First-principles data

crystal & space group & case & method & result \\
\hline
Mn$_{2}$ZnSb$_{2}$ & Amm2 & - & DFT (r2SCAN) & energy by which the lowest altermagnetic ordering is favored over its best non-AM competitor -92.0 meV per magnetic atom \\
caesium auride oxide (Cs$_{3}$AuO) & P6$_{3}$/mmc & (11$\bar{2}$0)-oriented surface & DFT (r2SCAN) & surface energy σ 0.14 J/m^2 \\
FeIn2Se3S & P41 & - & HSE06+D3 & theoretical density 5.67 g/cm3 \\
Li2BiIO5 & P4mm & - & DFT (r2SCAN) & theoretical density 4.93 g/cm3; energy relative to the most stable decomposition products 243 meV atom⁻¹; cohesive energy (E$_{coh}$) 3.42 eV per atom \\
GeIr$_{2}$O$_{7}$ & P2$_{1}$/c & - & r²SCAN+rVV10 & largest atomic magnetic moment 0.69 μB; saturation magnetisation μ_0M_s 0.00 T; magnitude of the spin polarization at the Fermi level 0.00 %; energy gain of the FM state over the most stable alternative spin configuration -125 meV per magnetic atom \\
MgFeGa & P4$_{1}$22 & - & DFT (r2SCAN) & largest atomic magnetic moment 2.54 μB; saturation magnetisation μ_0M_s 0.00 T; magnitude of the spin polarization at the Fermi level 0.00 %; energy gain of the FM state over the most stable alternative spin configuration -72 meV per magnetic atom \\
Y$_{7}$Zn$_{2}$H$_{10}$ & I4/mmm & - & DFT (r2SCAN) & ΔH$_{f}$ -0.71 eV per atom \\
La3SbO3 & C2/m & - & r²SCANh & ΔH$_{f}$ -3.13 eV per atom \\